DFT results

formula	space group	method	electron density of states mass [m_e]	effective density of conduction states at 300 K [per cm³]	distance to the next conduction band of its spin [eV]	distance to the conduction bottom of the other spin [eV]	hole mass [m_e]	hole density of states mass [m_e]
Rb3Co2PaO6	C2/m, monoclinic	r2SCAN+U	6.8	4.5e+20	0.01	0.07	3.6	3.4